YbBi₂O₄Br in P4/mmm was studied in DFT-r2SCAN, where its largest atomic moment equals 0.90 μB, its magnetisation equals 0.00 T and its lead of parallel spins over the best other order equals -3 meV per magnetic atom.
Li₅Mn₂P₄ in I-4 was studied in DFT-r2SCAN, where its largest atomic moment equals 3.55 μB, its magnetisation equals 0.42 T, its size of the spin polarisation at Fermi level equals 100 % and its lead of parallel spins over the best other order equals 48.2 meV per magnetic atom.